DFT results

According to PBEsol+DMFT, NiZrGe (P6_3mc) has a largest long-lived d-shell local moment in the paramagnetic state of 0.050 μB, a maximum short-time (τ = 0) d-shell moment of 1.017 μB and a quasiparticle mass enhancement 1/Z of 1.126.